ordered GaP0.5As0.5 [Pm, #6] / SCAN / theoretical Eg: 1.36 eV; vs experiment: GaP0.5As0.5 (alloy, F-43m): band gap = 2.05 eV